Calculated properties

Mg6GeO8 in Fm-3m, biaxially strained by -0.8% in the (001) plane; DFT-r2SCAN; theoretical E_g^dir: 5.197 eV